DFT results

[r2SCAN+rVV10] a free-standing (011) film of 8 cation layers cut from polar orthorhombic (Pca21) HfO2, polar axis c, with 1 × (O replaced by 2 Cl) on each face per 37 Å² cell (remark: not checked against measurements; it may have no barrier to the lower form; only metastable): effective CN in cation plane 7, counted from the surface toward which the polarization points = 6.7, effective CN in cation plane 8, counted from the surface toward which the polarization points = 5.8
[r2SCAN+rVV10] polar o-phase (Pca21) Hf0.5Zr0.5O2 (111) film with 8 layers of metal ions and vacuum on both sides, polarization along c, alternating Hf and Zr planes, 1 F⁻ adsorbed on the positive surface and as many O replaced by F on the negative surface per 45 Å² cell (remark: not checked against measurements): effective CN in cation plane 7, counted from the surface toward which the polarization points = 6.8, effective CN in cation plane 8, counted from the surface toward which the polarization points = 5.9